First-principles data

Calculations on the (010) facet of ScHfAu$_4$ intermetallic (C2/m) (slab thickness = 8.8 Å) with HSE12s yield a density of states within about 0.2 eV of the Fermi level of 0.361 states/eV per atom.
With DFT (r2SCAN), we obtain for sodium iron phosphide (NaFeP) (P4/nmm) a density of states within about 0.2 eV of the Fermi level of 0.368 states/eV per atom.
With r2SCAN+D4, we obtain for CaZn$_2$Al$_2$ intermetallic (I4/mmm) a density of states within about 0.2 eV of the Fermi level of 0.329 states/eV per atom.
Calculations on the (001) facet of Eu$_5$Pd$_2$ intermetallic (C2/c) (slab thickness = 7.6 Å) with DFT (PBEsol) yield a density of states within about 0.2 eV of the Fermi level of 2.534 states/eV per atom, a spin polarisation near the Fermi level of 74.20 % and a largest spin moment on one atom of 6.923 μB.